First-principles data

| Compound | System | Functional | Remark | 0 K thermochemical threshold energy [eV] |
|---|---|---|---|---|
| the gas-phase dissociative ionization e⁻ + PtH2 → PtH⁺ + H + 2 e⁻ | - | ωB97M-V//ωB97X-D3(BJ) | not checked against measurements; spin-contaminated | 12.18 |
| gas-phase dissociative electron attachment e⁻ + (SiMe2OMe)2O → CH3OSi(CH3)2OSi(CH3)2OCH2 + H⁻ | parent molecule: 1,3-dimethoxytetramethyldisiloxane | B2GP-PLYP-D3(BJ)//ωB97X-D3(BJ) | not checked against measurements | 3.48 |
| electron-attachment-induced cleavage of vapor-phase SbH<sub>2</sub>I into neutral SbHI and the atomic hydrogen anion | - | PBE0-D3(BJ)//ωB97X-D3(BJ) | not checked against measurements | 1.99 |
| the gas-phase dissociative electron attachment e⁻ + GeH2Br2 → GeHBr2 + H⁻ | - | ωB97M-V//ωB97X-D3(BJ) | not checked against measurements | 2.54 |
| gas-phase dissociative ionization e⁻ + Nb(NMe2)3 → Nb(NMe2)2 + NMe2⁺ + 2 e⁻ | - | PBE0-D3(BJ)//ωB97X-D3(BJ) | not checked against measurements; a ground state's spin is unsure; the ion is taken intact, though it has a lower isomer | 11.94 |
| the gas-phase dissociative ionization e⁻ + Rh(MeCp)(cod) → Rh(MeCp) + cod⁺ + 2 e⁻ | cod: 1,5-cyclooctadiene | B2GP-PLYP-D3(BJ)//ωB97X-D3(BJ) | not checked against measurements | 12.80 |
| fragmentation of gaseous InCl<sub>2</sub>(NSi<sub>2</sub>H<sub>6</sub>) into InCl<sub>2</sub> and NSi<sub>2</sub>H<sub>6</sub>⁻ upon electron capture | - | r2SCAN-D4//ωB97X-D3(BJ) | not checked against measurements | 0.06 |
| the gas-phase dissociative ionization e⁻ + ReO2Me → ReO2 + CH3⁺ + 2 e⁻ | - | PBE0-D3(BJ)//ωB97X-D3(BJ) | not checked against measurements | 13.32 |